Mg2TiGeO6 (R3) was studied in r2SCAN (remark: doubtful: it includes the strain energy of another functional's geometry), where its mixing enthalpy with respect to R3̄ MgTiO₃ and R3̄ MgGeO₃ equals 25.54 meV/atom.